With AM05, we obtain for Zr$_2$BiSb (zirconium bismuth antimonide) (space group R3m) (-2.25% uniaxial strain parallel to [0001]) a calculated band gap of 0.00 eV.
Calculations on rock-salt potassium fluoride with hybrid DFT (HSE06) yield a calculated band gap of 8.10 eV. As measured, it has a band gap of 11.0 eV.
With DFT (PBEsol), we obtain for ordered Hg$_{0.2}$Zn$_{0.8}$Te (space group I$\bar{4}$m2) an elastic Debye temperature of 200.3 K.
Calculations on Ba$_2$CdO$_6$Te (space group R$\bar{3}$) ((0001) biaxial strain, ε = +1.2%) with DFT (r2SCAN) yield a lowest optical phonon at the zone centre (negative if imaginary) of 58.54 cm⁻¹, a mean electronic relative permittivity of 4.141 and a long-wavelength refractive index (mean over directions) of 2.035.
Calculations on TiNb$_2$C$_2$ (titanium niobium carbide) (space group R$\bar{3}$m) with r²SCAN+D3(BJ)+SOC yield a volume of 12.4 Å³/atom.
Calculations on As$_2$Ga$_3$Sb (space group P3m1) with DFT (r2SCAN) (remark: without LO-TO splitting) yield a top optical phonon of 260 cm-1.
Calculations on ScWB$_2$ (scandium tungsten boride) (space group Amm2) with DFT (PBEsol) yield a phonon-limited resistivity at 300 K of 14.8 μΩ cm.
Calculations on MoNa$_2$O$_2$Te$_2$ (space group C2/c) with DFT (PBEsol) yield a bulk modulus of 14 GPa.
With PET-OMat-S (machine-learned potential), we obtain for the Ti-Ir compound Ti$_2$Ir (space group I4/mmm) a volume of 15.5 Å³/atom.
Calculations on GeSi$_2$ (space group Imma) (-0.5% uniaxial strain parallel to [010]) with DFT (PBEsol) yield an energy relative to the unstrained cell of 0.260 meV/atom and a uniaxial stress, positive in tension of -0.754 GPa.
Calculations on inverse Heusler Mn$_2$NiSn with DFT (r2SCAN) (remark: not the ground state; doubtful: the result may have an error that comes from the set-up or the analysis) yield a lowest optical phonon at the zone centre (negative if imaginary) of -221.6 cm⁻¹.
Calculations on Al$_4$AsInP$_4$ (space group R3m) (+1% uniaxial strain parallel to [1$\bar{1}$00]) with hybrid DFT (HSE06) yield a calculated band gap of 1.87 eV.
With HSE03+SOC, we obtain for the Ti-Rh-Cu compound Ti$_4$RhCu (space group Cmmm) a density of states within about 0.2 eV of the Fermi level of 0.398 states/eV per atom.
Calculations on CsNaMg2AsP (space group Imm2) with PET-MAD-S 1.6 (machine-learned potential) yield a bulk modulus of 24 GPa.
With DFT (PBEsol), we obtain for AgGaI$_4$ (silver gallium iodide) (space group I$\bar{4}$) an energy of formation of -0.60 eV/atom.
With HISS, we obtain for the Zr-Nb compound ZrNb$_5$ (space group Cmmm) (at 7.5 GPa) a density of states within about 0.2 eV of the Fermi level of 1.010 states/eV per atom.
With HISS, we obtain for Br$_4$HfI$_2$Rb$_2$ (space group C2/m) (-2.4% uniaxial strain parallel to [010]) a calculated smallest direct gap of 4.356 eV.
Calculations on Sn3SSeTe (space group P3m1) with PET-OMat-S (machine-learned potential) yield an energy of formation of -0.38 eV/atom.
Calculations on KLiCdS$_2$ (potassium lithium cadmium sulfide) (space group I$\bar{4}$m2) with r²SCAN+rVV10 yield a mean electron mass of 0.27 m_e.
Calculations on HNaTeZn (space group R$\bar{3}$m) with PET-OMat-S+D3(BJ) (machine-learned potential) yield a bulk modulus of 29 GPa.
With MACE-MPA-0 (machine-learned potential), we obtain for ordered Hf$_{0.5}$Zr$_{0.5}$Au (space group P4mm) a shear modulus (Hill average) of 56.20 GPa, a Young's modulus (Hill average) of 149.3 GPa, an elastic constant C11 of 177.2 GPa, an elastic constant C12 of 129.7 GPa, an elastic constant C13 of 120.0 GPa and an elastic constant C33 of 216.4 GPa.
Calculations on dinickel germanide (space group P$\bar{6}$2m) with LAK yield a density of states within about 0.2 eV of the Fermi level of 0.309 states/eV per atom.
Calculations on Lu2NO (space group R-3m) with DFT (PBEsol) yield a density of states within about 0.2 eV of the Fermi level of 0.224 states/eV per atom, a mean Fermi velocity of 8.525 10⁵ m/s, a shear modulus (Hill average) of 129.3 GPa, a Young's modulus (Hill average) of 314.0 GPa, an elastic constant C11 of 358.3 GPa and an elastic constant C12 of 88.97 GPa.
Calculations on ZrTa$_2$Si$_2$ (zirconium tantalum silicide) (space group P4/mbm) with BEEF-vdW yield a density of states within about 0.2 eV of the Fermi level of 0.247 states/eV per atom.